Cohesive energy, by material and method

wurtzite CdSe. In the lab it is 108.8 kcal/mol, or 2.359 eV per atom (atomization energy per formula unit) and 484 kJ/mol, or 2.51 eV per atom (heats of formation). Calculations give 2.61 eV/atom with AFQMC, on the r2SCAN+rVV10 structure, 2.31 eV/atom with GGA-PBE, 2.42 eV/atom with the RPA on formation and cohesion (on r2SCAN's orbitals), 2.56 eV/atom with r²SCAN and 2.74 eV/atom with r2SCAN+rVV10.

rutile MgF2. In the lab it is 1471 kJ/mol, or 5.082 eV per atom (atomization energy of the solid, per formula unit), 4.91 eV per atom (heats of formation), 363.7 kcal/mol, or 5.257 eV per atom (298 K) and 352 kcal/mol, or 5.088 eV per atom. Calculations give 4.76 eV/atom with RPA, on the r2SCAN structure, 4.97 eV/atom with diffusion Monte Carlo, on the r2SCAN structure, 4.99 eV/atom with r²SCAN, 4.76 eV/atom with the RPA on formation and cohesion (on r2SCAN's orbitals) and 4.79 eV/atom with GGA-PBE.

D022 TaAl3. Experiment gives 4.79 eV per atom (DO22, derived from heat of formation). Calculations give 4.92 eV/atom with GGA-PBE, 4.79 eV/atom with RPA, on the r2SCAN structure, 5.25 eV/atom with r2SCAN+rVV10 and 5.05 eV/atom with r²SCAN.

FeCl2 (R-3m). In the lab it is 234 kcal/mol, or 3.38 eV per atom (298 K). Calculations give 3.66 eV/atom with r2SCAN+rVV10.

cubic TiBr4. Experiment gives 3.13 eV per atom (heats of formation). Calculations give 3.5 eV/atom with r2SCAN+rVV10 and 3.37 eV/atom with r²SCAN.

bcc Rb. In the lab it is 19.5 kcal/mol, or 0.846 eV per atom (bcc, heat of sublimation) and 19.6 kcal/mol, or 0.85 eV per atom (heat of atomization). Calculations give 0.75 eV/atom with r²SCAN and 0.83 eV/atom with r2SCAN+rVV10.

TiF4 (Pnma). Measurements give 5.06 eV per atom (heats of formation). Calculations give 5.34 eV/atom with r2SCAN+rVV10.

CuBr2 (C2/m). In the lab it is 169 kcal/mol, or 2.443 eV per atom (298 K). Calculations give 2.63 eV/atom with r²SCAN and 2.79 eV/atom with r2SCAN+rVV10.

anglesite (PbSO4) (Pnma). Measurements give 2390.4 kJ/mol, or 4.1291 eV per atom (standard enthalpy of atomisation at 298 K). Calculations give 4.16 eV/atom with RPA, on the r2SCAN structure, 4.44 eV/atom with r²SCAN, 4.54 eV/atom with r2SCAN+rVV10 and 4.41 eV/atom with diffusion Monte Carlo, on the r2SCAN structure.

NaCl-type LaS. Measurements give 281 kcal/mol, or 6.093 eV per atom (298 K). Calculations give 5.88 eV/atom with r²SCAN, 6.12 eV/atom with r2SCAN+rVV10 and 5.82 eV/atom with GGA-PBE.

hexagonal WC (P-6m2). Experiment gives 8.31 eV per atom (hexagonal, atomization energy from thermochemical data at 298 K) and 376 kcal/mol, or 8.15 eV per atom. Calculations give 8.27 eV/atom with GGA-PBE, 7.99 eV/atom with RPA, on the r2SCAN structure, 7.97 eV/atom with r²SCAN and 8.26 eV/atom with r2SCAN+rVV10.

VBr3 (R-3). Experiment gives 3.36 eV per atom (heats of formation). Calculations give 3.51 eV/atom with r2SCAN+rVV10.